With r2SCAN meta-GGA, we obtain for the Ni interstitial in cubic Y2O3 [No. 206] (in the lowest form on its migration path) (remark: not checked against measurements) a relaxation volume (charge +2, Fermi level at the valence band top) of 5.5 Å³ and a relaxation volume (charge +2, Fermi level at the conduction band bottom) of 14.2 Å³.
Calculations on a pair made of a P vacancy defect and a Be substitutional on In in ZB InP (in its lowest form at each charge) with DD-r2SCAN yield a relaxation volume (charge +2, Fermi level at the valence band top) of 3.7 Å³, a relaxation volume (charge +2, Fermi level at the conduction band bottom) of 31.8 Å³, a slope of the formation energy with tensile biaxial strain in the (001) plane (charge +2, Fermi level at the valence band top) of -15 meV/%, a slope of the formation energy with tensile strain under uniaxial stress along [110] (charge +2, Fermi level at the valence band top, minimum over orientations) of -21 meV/% and a slope of the formation energy with tensile strain under uniaxial stress along [110] (charge +2, Fermi level at the valence band top, maximum over orientations) of 6 meV/%.
With r2SCAN meta-GGA, we obtain for interstitial O (O_i) diffusion in ZrB2 [No. 191] (at the highest saddle for diffusion within the (001) plane, O next to 2 B) (remark: rough, from a coarse k-mesh) a relaxation volume of 11.0 Å³.
Calculations on P on Si's site near Si on Rh's site in RhSi [Pnma] with r2SCAN meta-GGA yield a relaxation volume (192-site supercell) of 1.8 Å³, a distance from the defect atom to the nearest Rh atom of 2.39 Å and a Bader charge of the P defect atom of -0.23 e.